DFT results

Calculations on Mg2HfZrN4 (space group No. 10) (+1.2% equibiaxial strain in (010)) with MS1 yield a strain energy per atom of 3.929 meV per atom and a mean in-plane stress σ∥ (positive = tensile) of 5.164 GPa.

With DFT (LDA), we obtain for 2H-ZnSe (+2% equibiaxial strain in (11-20)) a strain energy per atom of 6.178 meV per atom and a mean in-plane stress σ∥ (positive = tensile) of 2.233 GPa.

Calculations on CaZrGeO5 (space group No. 15) (+1.6% equibiaxial strain in (001)) with DFT-PBEsol yield a strain energy per atom of 4.079 meV per atom and a mean in-plane stress σ∥ (positive = tensile) of 3.005 GPa.

Calculations on In2AlGaP3As (space group No. 8) (+1% (010) biaxial strain, out-of-plane dimension fixed) with GFN1-xTB (tight binding) yield a strain energy per atom of 2.297 meV per atom and a mean in-plane stress σ∥ (positive = tensile) of 1.519 GPa.

Calculations on BeCN2 (space group I-4m2) (+2% uniaxial strain along [001]) with DFT-PBEsol yield a strain energy per atom of 4.466 meV per atom and a tension-positive uniaxial stress of 8.153 GPa.

Calculations on Cd2Mg3S2Te3 (space group R3m) (+2% biaxial strain in the (0001) plane, other dimensions held) with PET-MAD-S 1.6 (machine-learned potential) yield a strain energy per atom of 6.971 meV per atom and a mean in-plane stress σ∥ (positive = tensile) of 1.800 GPa.

Calculations on alpha-SnS (space group Pnma) (+1% uniaxial strain along [001]) with optPBE-vdW yield a strain energy per atom of 0.109 meV per atom and a tension-positive uniaxial stress of 0.164 GPa.

With PET-OMat-S (machine-learned potential), we obtain for HfZrGe2O8 (space group No. 119) (+3% equibiaxial strain in (100)) a strain energy per atom of 27.35 meV per atom and a mean in-plane stress σ∥ (positive = tensile) of 11.49 GPa.

Calculations on Sr2ZrTiO6 (space group C2/m) (+1.6% biaxial strain in the (001) plane) with r2SCAN+D3(BJ)-ATM yield a strain energy per atom of 6.367 meV per atom and a mean in-plane stress σ∥ (positive = tensile) of 4.900 GPa.

With PBEsol+D3, we obtain for Zn3SSe2 (space group I-4m2) (+0.8% biaxial strain in the (001) plane) a strain energy per atom of 0.540 meV per atom and a mean in-plane stress σ∥ (positive = tensile) of 0.653 GPa.

Calculations on Ba2AgCu (space group No. 160) (-3% (11-20) biaxial strain, out-of-plane dimension fixed) with MACE-MPA-0 (machine-learned potential) yield a strain energy per atom of 7.631 meV per atom and a mean in-plane stress σ∥ (positive = tensile) of -1.099 GPa.

Calculations on BeZnSe2 (space group No. 156) (uniaxial ε_[0001] = -4.5%, ε⊥ = 0) with OFR2 yield a strain energy per atom of 20.81 meV per atom and a tension-positive uniaxial stress of -7.717 GPa.